Computed values

The step edge parallel to [-12-10] between (10-10) terraces of hexagonal cobalt (P6_3/mmc) (unreconstructed, terrace ending in a close pair of planes, one layer high, from the vicinal (40-41) surface with terraces 15.8 Å wide, lowest-energy edge termination in PBEsol, whose least coordinated atom is Co with 8 neighbours) was studied in GGA-PBEsol (remark: the same calculation in r2SCAN+rVV10 missed its lab check), where its step formation energy per period equals 320 meV and its step formation energy per length equals 130.5 meV/Å.